| crystal | symmetry | functional | conduction-band effective mass [mₑ] |
|---|---|---|---|
| monoclinic Sn4Mg3GeO8 | Pm | r2SCAN+rVV10 | 0.57 |
| YLa3O6 | R-3 | HSE06 | 0.55 |